Crystal, Space group, Method, Surface energy per unit area [J m-2]
(111̄)-oriented monoclinic Ge₇N₁₀Ra surface, Pc, DFT-r2SCAN, 1.36
(0001)-oriented trigonal Ca₂F₆Mn surface, P3̄m1, r2SCAN+U, 0.45